Simulation summary

An O atom (bonded to 1 In, 1 Ga and 1 Zn at 1.83 to 2.07 Å) in amorphous InGaZnO4 (cooled at 3 K/ps) (defect-free, quenched sample 8) was studied in HSE06 on r2SCAN geometries (remark: such values missed their lab check; a learned potential made the glass; the sign means little, as η is near 1), where its NQCC C_Q for ¹⁷O equals -3.13 MHz.